Simulation summary

OH/H-terminated Si(100)-(2×1) (one of each per dimer, all OH on the same side of the dimer row), N atom (in a molecule with no bond to the surface; bonded to 3 C; accepting an H bond from O) of intact adsorbed NMe3, areal coverage of 0.85 per square nanometer by r²SCAN on r²SCAN+rVV10 geometries (remark: the surface is metastable, as it has a lower form) -> ground-state Bader charge of N -1.14 e, Bader charge on N in the core-hole state, including the charge of the hole -1.14 e, increase in the adsorbate's Bader electron population with the core hole (an overestimate of the charge transfer) 0.13
4H-silicon carbide, Si-site As adjacent to Si-site Ga, 4H polytype, charge 0, on the Si site with 4 C at 1.88 to 1.89 Å and the Si site with 4 C at 1.89 to 1.90 Å, atom: C with 2 Si at 1.86 Å, 1 As at 1.89 Å and 1 Ga at 2.01 Å, 1.9 Å from the defect by PBEsol ΔSCF on r²SCAN geometries (remark: such values missed their lab check) -> C 1s core-level shift relative to the same site in the perfect crystal 0.21 eV, C 1s binding energy minus its site-averaged value in the defect-free lattice 0.24 eV
non-crystalline Ga2O3, Ga atom (bonded to 5 O; 3.97 Å from the defect) at interstitial H (charge -1; as H on metal; nearest metals Ga at 1.5 Å, Ga at 2.6 Å, Ga at 3.4 Å, Ga at 3.4 Å and Ga at 3.5 Å) by DFT-r2SCAN (remark: not checked against measurements; a learned potential made the glass; usually not the lowest form at this charge; without the cell's charged background, about 0.2 eV higher per unit of positive charge; with the core hole its sign may differ) -> Ga 1s binding energy shift in the initial-state approximation, relative to the Ga mean in the pristine film -0.28 eV, initial-state Ga 1s core-level binding energy shift relative to the same atom in the defect-free structure 0.15 eV
Al(CH3)3 adsorbed on O-precovered Mo(110) with 10.7 O atoms per nm², 1.12 nm² of surface per periodic cell by optB88-vdW//rev-vdW-DF2 (remark: the same calculation in rev-vdW-DF2 missed its lab check on clean surfaces; an adsorbed state may be short-lived; it may split as it lands; the layer has a lower arrangement that the search missed) -> adsorption energy E_ads (negative = bound) -1.69 eV
aqueous-phase Zn–O bond scission by HF in the Zn(OH)(H2O)2–OIn(OH)2(H2O) cluster model of In-, Ga-, Zn- or Sn-based oxides (IGZO, ITO, etc.), 3 additional explicit H₂O, etchant at 1 mol L⁻¹, path starting with binding of the new group at the metal center by ωB97M-V/SMD//B3LYP-D4 (remark: this method missed its lab check; includes the metal's uptake of water; the metal may hold too few waters; forms with a further bridge, which can be much lower, were left out) -> free energy of the pre-reaction complex with respect to the isolated reactants at 25 °C -41.1 kJ/mol, Gibbs free energy of the first transition state (Zn-F bond formation) relative to the separated reactants at 25 °C -21.2 kJ/mol, Gibbs energy with respect to the infinitely separated reactants of the intermediate with the bond intact and a new group other than water coordinated to the metal at 25 °C -44.8 kJ/mol, Gibbs energy of the second transition state relative to the separated reactants, Zn–O forms and Zn–O breaks, 25 °C -8.5 kJ/mol, ΔGPC relative to isolated reactants (T = 25 °C) -28.4 kJ/mol
RhAl in Pm-3m, I migration by the interstitial mechanism, under 1 bar each of HI and H2, as if the solution stayed dilute and no compound formed by r²SCAN + harmonic transition-state theory (remark: not checked against measurements; the small cell strains the interstitial, raising its energy; the small cell strains the saddle, raising its energy) -> log10 permeability in atoms/(m·s) at 100 °C -164.0, log10 permeability in atoms/(m·s) at 400 °C -83.5, log10 permeability in atoms/(m·s) at 800 °C -46.0
(0001) surface of LaF3, ligand transfer F* + TiBr4 → Br* + TiFBr3, which hands Br to a top La atom (originally bonded to 9 F), simulation cell with a 1.33 nm² cross-section parallel to the surface by r²SCAN+rVV10 (remark: not checked against measurements) -> pre-reaction adsorption energy, negative for a bound state -1.30 eV
monoclinic hafnium dioxide, Hf-site Ba adjacent to O-site N, global-minimum configuration found for each charge state by DD-r²SCAN (remark: the supercell may bias an open shell's anisotropy; not checked against measurements) -> slope of defect formation energy vs. (001) biaxial tensile strain, charge state +2, Fermi level at VBM -319 meV/%, slope of defect formation energy vs. tensile strain, uniaxial stress along [100], charge +2, Fermi level at the valence band edge -63 meV/%
amorphous indium gallium zinc oxide with an atomic ratio of In:Ga:Zn = 2:3:1, In atom (bonded to 6 O at 2.20 to 2.34 Å), non-defective cell, melt-quench realization 7 by LAK on r²SCAN geometries (remark: such values missed their lab check, which had only other elements; a learned potential made the glass; the sign means little, as η is near 1) -> quadrupole coupling constant C_Q of ¹¹⁵In -151 MHz
OH-terminated α-Al2O3(0001) with terminal and bridging OH densities of 5.1 and 5.1 nm⁻², respectively, surface O atom (bonded to 3 Al; 2.4 Å below the adsorbate-free surface's top heavy atom) beside reacted aniline (turned into C6H8N (with H from the slab, with no bond to the surface)), areal coverage of 0.73 per square nanometer by r²SCAN+rVV10 (remark: other products may be lower) -> minimum O–Al bond length 1.74 Å, largest bonded O–Al distance 1.87 Å
α-cristobalite SiO2(101) with 4.9 single silanols per nm², band of the O-H stretch of hydrogen-bonded OH bonded to Si (one mode per cell) at the reacting site before the step Al-O-H* + Hf(NMe2)4 → Al-O-Hf(NMe2)3* + HNMe2 (earlier: AlMe3 monomer binds at O-H and loses Me as CH4, then H2O replaces the grafted group's Me with OH, releasing CH4 (twice)), 1.6 nm² cell by DFT-PBEsol -> average length of the bonds undergoing the stretching vibration 1.014 Å
step HCl* → Cl* + H* on the Si-terminated PtSi(011) surface, axes b < a < c, with a Pt precoverage of 7.6 nm⁻², 1.58 nm² of surface per periodic cell by harmonic transition-state theory on optB88-vdW//rev-vdW-DF2 (remark: the same calculation in rev-vdW-DF2 missed its lab check on clean surfaces' barriers; the surface itself rearranges; the layer rearranges into a lower form than its reference; the layer has a lower arrangement that the search missed; the saddle has no imaginary mode on a rigid slab) -> log10 of the reverse rate coefficient in s⁻¹ per surface site at 300 °C, for unit coverages of the reacting species -0.2
Rh(EtCp)(cod) adsorbed on Rh(211) precovered with 7.9 NH per nm², 1.78 nm² cell, cod: 1,5-cyclooctadiene by rev-vdW-DF2 (remark: this method missed its lab check on clean surfaces) -> adsorption energy E_ads (negative = bound) -0.97 eV
ordered Hf0.5Zr0.5O2 in Pc, monoclinic, Hf-site Y adjacent to Zr-site Y, ordered alloy, lowest-energy configuration for each charge state by DD-r²SCAN (remark: the pair may not be bound; its two charges lie on unlike sites or axes; not checked against measurements) -> charge-state transition level (0/-2) referenced to the VBM 1.15 eV, pressure coefficient of ε(0/-2) − EV -9 meV/GPa, linear pressure coefficient of E_CBM − ε(0/-2) 23 meV/GPa
ligand-exchange pathway from TaBr5 + SiH2I2 to TaBr4I + SiH2BrI in the gas phase by r²SCAN-D4//ωB97X-D3(BJ) (remark: not checked against measurements) -> activation enthalpy at 298 K relative to the separated reactants on the singlet surface 69.9 kJ/mol
Ta(110) (clean surface), O atom (in C5MoO5; bonded to C, and to 3 Ta of the surface; one of 3 alike) of the adsorbed product of the step Mo(CO)6 → Mo(CO)5* + CO*, areal coverage of 0.81 per square nanometer by RPBE ΔSCF on r²SCAN+rVV10 geometries (remark: its lab check passed, but had no case like this; the product may have lower forms) -> O 1s binding energy (referenced to the Fermi level, calibrated to one measured line) 532.11 eV
decomposition of surface-bound CH3OH to surface-bound CH2OH and H on Ru(0001) with 2.9 coadsorbed CH2CHCH2 per nm², 1.02 nm² of surface per periodic cell by harmonic transition-state theory on rev-vdW-DF2 (remark: this method missed its lab check on clean surfaces' barriers) -> log10 of the forward rate constant in s⁻¹ at 200 °C 3.7, log10 of the forward rate constant in s⁻¹ at 300 °C 5.0, log10 of the forward rate constant in s⁻¹ at 400 °C 5.8, log10 of the reverse rate coefficient in s⁻¹ per surface site at 300 °C, for unit coverages of the reacting species 3.8
wurtzite gallium(III) nitride, Fe in an interstitial position, charge state +1, 3 unpaired electrons, free-carrier scattering neglected, defect concentration 1 × 10²⁰ cm⁻³, directionally averaged by PBEsol (partly with r²SCAN force constants) + T-matrix and Boltzmann transport (remark: the same calculation in r2SCAN missed its lab check on dopants that give free carriers; the defect's scattering is probably a little low; leaves out scattering by the defect's spin or reorientation) -> 200 K lattice thermal conductivity 123 W/(m K), 400 K lattice thermal conductivity 70.7 W/(m K), 600 K lattice thermal conductivity 52.1 W/(m K)
glassy Y2Si2O7, reaction Si-O + NH3 → Si-NH2 + H-O of one molecule with one Si-O bond, single typical site, bond length 1.64 Å, target Si coordination: 4 O, leaving O coordination: 1 Si and 2 Y, angles to the bond at O: 121°, 128° by r²SCAN+rVV10 (remark: a learned potential made the glass; other bonds change too; the highest of 4 saddles; the H passes by way of another atom; rough, as the saddle's unstable mode wasn't resolved; a higher saddle may lie on the way) -> zero-point correction to ETS, with the free gas and the empty glass as reference 0.10 eV
vacant O site near the boundary between SiO2 and GaN(1-100), 0.7 Å into the a-SiO2 from interface 1 by DFT-r2SCAN (remark: one site in one model; shallow levels aren't counted) -> q(EF = E_VBM), GaN 1 e, most stable defect charge when the Fermi energy is at the bottom of the GaN conduction band 0.00 e
CH3 adsorbed on Ru/Si-terminated CsCl-type RuSi(110) precovered with 6.2 CO per nm², 0.97 nm² of surface per periodic cell by optB88-vdW//rev-vdW-DF2 (remark: the same calculation in rev-vdW-DF2 missed its lab check on clean surfaces; the surface itself rearranges) -> adsorption energy E_ads (negative = bound) -2.19 eV, ΔΔE_ads vs. clean surface (positive = weaker binding) -0.39 eV
monoclinic HfO2(001)/amorphous SiO2 stack, O atom (bonded to 1 Si at 1.67 Å and 2 Hf at 2.12 to 2.31 Å; 5.3 Å from the defect's centre; 0.5 Å into the monoclinic HfO2 from the interface) at an O vacancy (charge 0; 1.9 Å into the amorphous SiO2 from the interface) in a stack by HSE06 ΔSCF (remark: atoms' shifts narrowly missed their lab check; one small model of the interface) -> O 1s CLS vs. the same atom with the defect absent -0.05 eV
In-Ga-O in the amorphous phase (In:Ga at. ratio 1:5), O atom (bonded to 1 In and 2 Ga; 3.97 Å from the defect) at an O vacancy (charge +2; the missing O was bonded to 3 Ga; nearest metals Ga at 2.2 Å, Ga at 2.3 Å, Ga at 2.3 Å, Ga at 3.4 Å and In at 3.4 Å) by DFT-r2SCAN (remark: such values missed their lab check; a learned potential made the glass) -> NQCC C_Q for ¹⁷O 5.25 MHz, EFG tensor asymmetry 0.51
hafnium mononitride in Fm-3m, cubic, isolated 0.68 nm thick (100) slab, number of atomic layers: 3, T: 300 K, transport axis: [011] by DFT-r2SCAN (remark: not checked against measurements) -> ballistic conductance per unit width at E − EF = -0.2 eV 6.62 G₀/nm, ballistic conductance per unit width at E − EF = -0.1 eV 7.09 G₀/nm, ballistic conductance per unit width at E − EF = +0.1 eV 9.01 G₀/nm, ballistic conductance per unit width at E − EF = +0.2 eV 9.27 G₀/nm